First-principles data

formula & case & functional & remark & mean polar displacement of Ti along a [Å] & mean polar displacement of Ti along b [Å] & mean polar displacement of Ti along c [Å] \\
\hline
(Ta, N) co-doped rutile TiO₂ with 1 Ta replacing Ti and 1 N replacing O in 8 formula units & energetically most favorable arrangement found, stress-free monoclinic cell (Cm), referred to ideal rutile axes with a ≤ b & PBEsol & not checked against measurements; undoped rutile TiO2 comes out much too soft; includes local shifts around the defects & 0.013 & 0.013 & 0.000 \\
(110)-oriented SrTiO₃/SrHfO₃ perovskite superlattice & layer thicknesses of 1 and 1 cation planes, no external stress, P21 phase, pseudocubic a ≤ b & PBEsol & not checked against measurements; omits the quantum motion that keeps real SrTiO3 non-polar & 0.000 & 0.000 & 0.190 \\
perovskite polymorph of BaTiO₃ & (001)-oriented film under -3% biaxial strain, space group P4mm, pseudocubic setting with a ≤ b & r2SCAN+rVV10 & not checked against measurements & 0.000 & 0.000 & 0.232 \\
perovskite SrTiO₃ with 2 substitutional Gd_Sr and 1 V_Sr in 8 formula units & lowest arrangement found, stress-free, space group Pmm2, pseudocubic axes a ≤ b ≤ c & r2SCAN+rVV10 & not checked against measurements; omits the quantum motion that keeps real SrTiO3 non-polar; includes local shifts around the defects & 0.000 & 0.000 & 0.182 \\
Ruddlesden-Popper Sr₃Ti₂O₇ with 2 Ti replaced by Hf per 2 formula units & lowest arrangement found, stress-free, space group Cc, the ideal Ruddlesden-Popper cell's axes a ≤ b & r2SCAN+rVV10 & not checked against measurements; includes local shifts around the defects & 0.058 & 0.058 & 0.057 \\
perovskite CaTiO₃ with 2 Ca replaced by La and 2 Ti by Sc in a supercell of 8 formula units & one SQS supercell relaxed to zero stress, P1 symmetry, pseudocubic a ≤ b ≤ c & LDA & not checked against measurements; the perovskite cell's tilts and polarity may come from its cation order; functionals disagree on how polar it is; includes local shifts around the defects & 0.004 & 0.007 & 0.017 \\
rutile TiO₂ with 2 Al_Ti and 1 V_O per 16-f.u. cell & lowest-energy arrangement considered, +1% biaxial epitaxial strain, (101) film, SG P1, axes as in ideal rutile & LDA & not checked against measurements; the rutile cell can't hold a distortion that may lower it; for one orientation of the dopants; undoped rutile TiO2 comes out much too soft; includes local shifts around the defects & 0.034 & 0.035 & 0.007 \\
perovskite BaTiO3 with 4 Hf for Ti in 8 formula units & one quasi-random cell, stress-free, space group Cc, pseudocubic axes a ≤ b ≤ c & r2SCAN+rVV10 & not checked against measurements; includes local shifts around the defects & 0.071 & 0.083 & 0.083 \\